Computed values

With ωB97M-V//r²SCAN+rVV10, we obtain for the reaction O-H* + Hf(NMe2)4 → O-Hf(NMe2)3* + HNMe2 (Hf(NMe2)4 = tetrakis(dimethylamido)hafnium) at a full inhibitor layer of benzotriazole (bound by benzotriazole + OH* → C6H4N3* + H2O; 4.2 per nm²) on amorphous HfO2 with 6.7 OH/nm² (1.19 nm² cell) (remark: not checked against measurements; a higher saddle may lie on the way; a surface atom is drawn up, over an unknown barrier; an unconfirmed saddle; one patch of a glass that a learned potential made) a transition-state energy relative to the separated reactants of 2.51 eV, an energy barrier with respect to the adsorbed state of 3.49 eV and an inhibitor-induced shift in transition-state energy (inhibited minus uninhibited surface, each at its best site) of 4.64 eV.